Calculated properties

Formula & Space group & Theory & HSE06 Fermi surface complexity factor for electrons & HSE06 conduction-band effective mass in the light-mass direction [m₀] & HSE06 electron effective mass along the heaviest direction [m₀] & Minimum vertical separation between the two lowest conduction bands near the CBM (HSE06) [eV] & Assured electron Fermi-surface complexity factor Nv*K* at the HSE06 level & Assured electron density-of-states effective mass (HSE06) [m₀] \\
\hline
α-GaO(OH) & Pnma & HSE06 & 1 & 0.31 & 0.35 & 2.29 & 1 & 0.32 \\
Mg3Se2S & Cc & HSE06 & 1 & 0.23 & 0.23 & 1.58 & 1 & 0.23 \\
BaSnS3 & Pnma & HSE06 & 2.9 & 0.33 & 1.71 & 0.00 & 2.9 & 1.45 \\
In3AsP2 & Cc & HSE06 & 0.9 & 0.07 & 0.07 & 0.82 & 0.9 & 0.07 \\
wurtzite AlN & P63mc & HSE06 & 1 & 0.30 & 0.32 & 2.51 & 1 & 0.31 \\
MgZn4Se5 & P3m1 & HSE06 & 1 & 0.15 & 0.16 & 0.26 & 1 & 0.15 \\
Zn2TeSe & R3m & HSE06 & 0.9 & 0.15 & 0.15 & 1.74 & 0.9 & 0.14 \\
MgHgSe2 & Pmn21 & HSE06 & 0.9 & 0.13 & 0.16 & 2.17 & 0.9 & 0.14 \\
BaCaGeS4 & P21/m & HSE06 & 1 & 0.51 & 1.22 & 0.10 & 1 & 0.82 \\
BeSnAsP & Cc & HSE06 & 3.4 & 0.24 & 1.90 & 0.05 & 3.4 & 0.78 \\
Ca6Sn2O & Fm-3m & HSE06 & 2.9 & 0.19 & 0.19 & 0.00 & 2.9 & 0.39 \\
AlGeTe3 & P-31m & HSE06 & 1.2 & 0.43 & 0.45 & 0.09 & 1 & 0.42 \\